First-principles data

Calculations on Cu4Zn2SiGeSe5S3 (space group P1) with r²SCAN yield a volume of 20.2 Å³/atom.
Calculations on BaLaZn2Si2 (space group P-3m1) with AM05 yield a volume of 23.8 Å³/atom.
Calculations on YScCu2Si2 (space group Imm2) with r2SCAN+D3(BJ) yield a volume of 17.0 Å³/atom.
With r2SCAN+rVV10+SOC, we obtain for HgSnZn2Te4 (space group I-4) a volume of 33.4 Å³/atom.
With MACE-MPA-0 (machine-learned potential), we obtain for TaVSn (space group Imma) a volume of 17.7 Å³/atom.
With DFT-LDA, we obtain for HgZn4Te5 (space group R3m) (at p = 0.5 GPa) a volume of 28.9 Å³/atom.
Calculations on ScSCl (space group Pmmn) with HSE06+D3 yield a volume of 23.7 Å³/atom.
With PET-OMat-S (machine-learned potential), we obtain for MgNb2Rh3 (space group P4/mmm) a volume of 15.8 Å³/atom.